Simulation summary

Task: estimate the r2SCAN result for aluminum selenate in R-3, rhombohedral.
Answer: bulk modulus B_0 61 GPa

Task: estimate the r2SCAN result for PbSnTe2 in R-3m, rhombohedral.
Answer: modulus of rigidity 28 GPa and tensile modulus 70 GPa

Task: estimate the r2SCAN+rVV10 result for Mg4Te3S in Pmm2.
Answer: calculated E_P at the smallest direct gap 0.91 eV

Q: What does r2SCAN give for lacunar spinel GaNb4Se8?
A: The intermediate principal plasma energy normalized to the largest is 1, the flat-surface absorptance averaged over the solar spectrum is 66 %, the visible light transmission (VLT) at 10 nm film thickness is 47 %, the localized surface plasmon resonance quality factor −ε_1/ε_2 at 633 nm is 0.00, the reflectance (633 nm) is 35 % and the difference in reflectivity between polarization directions at a wavelength of 633 nm is 0 points.

Q: What does PBEsol give for Pd4Cu in I4/mmm, tetragonal?
A: The modulus of rigidity is 55 GPa and the tensile modulus is 151 GPa.

Task: estimate the r2SCAN result for the (110) surface of RbMnTe2 in I-4m2, tetragonal.
Answer: electron work function 4.3 eV

Task: estimate the r2SCAN+rVV10 result for the (111) surface of beryllium diphosphide in C2/c, monoclinic.
Answer: specific surface energy 1.1 J/m^2

Task: estimate the r2SCAN result for layered hexagonal MgMoN2.
Answer: crystal density 6.38 g/cm³, energy relative to competing phases -217 meV atom⁻¹ and atomization energy per atom 5.30 eV/atom

Q: What does r2SCAN give for the (112) surface of NdPd2Sn2 in P4/nmm, tetragonal?
A: The electron work function is 4.1 eV.

Task: estimate the HSE06 result for Ag2BeSnS4 in I-4, tetragonal.
Answer: calculated energy band gap 2.1 eV

Q: What does r2SCAN give for the (0001) surface of Zn2Ti5N3 in R-3m?
A: The specific surface energy is 1.9 J/m^2.

Q: What does the bands' velocities (r2SCAN, with PBEsol's spin-orbit correction) give for La3SbO in Pm-3m, cubic?
A: The unscreened plasma frequency (r2SCAN, spin-orbit corrected where applicable) is 5.24 eV.

Task: estimate the HSE06 result for ordered InSe0.75S0.25 in R3m, rhombohedral (carriers: electrons).
Answer: HSE06 electron effective mass along the lightest direction 0.12 m₀, largest principal electron effective mass (HSE06) 0.16 m₀, assured conduction-band density of states effective mass at the HSE06 level 0.14 m₀, HSE06 conduction-band complexity factor 1, assured Fermi surface complexity factor for electrons from HSE06 1 and smallest HSE06 direct gap between the first and second conduction bands near the band edge 0.52 eV

Task: estimate the r2SCAN result for barium nickelate in Pm-3m, cubic.
Answer: transparency bandwidth above the lowest plasmon energy 0.00 eV, width of the photon-energy range with indefinite permittivity 0.00 eV, chroma in the L*a*b* color space 26, CIE L* 77.7, CIELAB red–green component 1 and b* 26

Q: What does r2SCAN+U, with HSE06's ε∞ give for Nb4VO12 in P1, triclinic?
A: The max. k_t² is 20.3 %, the g_33,max is 64.8 mV m/N, the (e31,f²/ε)_max is 14.1 GPa and the largest squared coupling factor of the thickness-shear mode is 23.5 %.

Task: estimate the r2SCAN result for MgMn6Ge6 in Cmmm.
Answer: mean atomic volume 15 Å^3/atom

Q: What does Boltzmann equation in r2SCAN give for Sc7Ru2Te2 in Imm2, orthorhombic?
A: The Wigner coherence term as a fraction of the total lattice thermal conductivity at 300 K (r2SCAN, Boltzmann transport) is 9.10 % and the mean phonon Γ/ω at 300 K (r2SCAN BTE) is 2.07 %.

Task: estimate the HSE06 result for CuAu-I ordered In0.5Ga0.5As (temperature: 300).
Answer: c-axis lattice thermal conductivity at 300 K from the Boltzmann transport equation with HSE06 19.96 W/m-K
In the lab, In0.5Ga0.5As (alloy, F-43m) shows a thermal conductivity of 0.05 W/(cm K) (polycrystal, lattice part, minimum of the alloy series).

Q: What does r2SCAN give for La7Rh5 in C2/m, monoclinic?
A: The net spin moment is 0.0 μB/atom.

Task: estimate the r2SCAN result for InAlTe3 in Cc, monoclinic.
Answer: mean atomic volume 35 Å^3/atom

Task: estimate the r2SCAN+rVV10 result for the (111) surface of InAs2Te in P4/mmm, tetragonal (remark: perhaps lowered by a distortion).
Answer: specific surface energy 0.2 J/m^2

Q: What does r2SCAN give for the (20-1) surface of V3Te4 in C2/m, monoclinic?
A: The electron work function is 4.9 eV.

Q: What does HSEsol give for sulvanite-type copper tantalum selenide?
A: The mean atomic volume is 23 Å^3/atom.

Q: What does Boltzmann equation in the hybrid HSE06 give for Mg4TiN4 in P-1, triclinic?
A: The coherence fraction κ_C/κ_L at 300 K (HSE06, BTE) is 4.77 %, the HSE06 Boltzmann-transport lattice thermal conductivity anisotropy (highest/lowest direction) at 300 K is 1.23, the κ_L along the lowest-κ direction at 300 K (HSE06, BTE) is 11.83 W/m-K, the HSE06-BTE average phonon linewidth normalized by frequency at 300 K is 1.17 % and the HSE06 lattice thermal conductivity κ_lat at 300 K, averaged over x, y and z is 12.9 W/m-K.